Calculated properties

the gas-phase electron-impact dissociative ionization e + CH3CF=CH2 → H⁺ + CH2CFCH2 + 2e (parent molecule: 2-fluoropropene) was studied in B2GP-PLYP-D3(BJ)//ωB97X-D3(BJ) (remark: this method's mean absolute error is over its lab check's limit), where its thermochemical threshold Eth(0 K) equals 17.31 eV.